| formula | symmetry | theory | result |
|---|---|---|---|
| monoclinic HgPb2O2IBr | Cm, monoclinic | r2SCAN+rVV10 | distance to the convex hull 4 meV per atom; cohesive energy of the solid 3.20 eV/atom; density 8.30 g/cm3; formation energy per atom including spin-orbit coupling -0.895 eV/atom |
| Sr3In2Sn4 | C2/m | r²SCAN | Drude plasma energy ħΩ_p 2.81 eV; r.m.s. Fermi speed 5.11 ×10⁵ m/s; ρ·λ 32.8 ×10⁻¹⁶ Ω m²; lowest plasma frequency ω_p 1.96 eV; ω_p,max 3.66 eV; product of resistivity and electron mean free path along the most favourable axis 18.9 ×10⁻¹⁶ Ω m² |